First-principles data

compound	system	method	remark	log10 of the reaction probability per collision from the gas (300 °C, if the layer doesn't block it)
the reaction HCOOH* → HCO* + OH* on Mo(321) precovered with 2.4 (Cp) per nm²	1.67 nm² cell	harmonic transition-state theory on rev-vdW-DF2	this method missed its lab check on clean surfaces' barriers; the layer has a lower arrangement that the search missed; any barrier to entering the layer is left out	0.0